First-principles data

Pt4Ni5 (space group C2/m), (110) surface, 6.7 Å film / PBEsol+DMFT / theoretical VBM–CBM gap: 0.00 eV
tin ditelluride (SnTe2) (space group #186), S at the Te position (S_Te) (site 1 of 2), substituted fraction x = 1/16 / r²SCAN-L (remark: doubtful: it includes the strain energy of another functional's geometry) / substitutional energy: -0.26 eV
TaNbCu3Al3 (space group #99), neutral Cu vacancy (V_Cu) (next to 4 Al, 4 Cu and 4 Nb), cell size N_atoms = 32 / PBEsol+DMFT / largest lasting magnetic moment of any d shell in the paramagnetic regime: 0.271 μB / largest instantaneous d-electron local moment: 1.821 μB
NbPt8 (001) (space group #139), 7.8-Å-thick slab / rMS-RPBEl (remark: doubtful: it includes the strain energy of another functional's geometry) / surface energy σ: 2.34 J/m2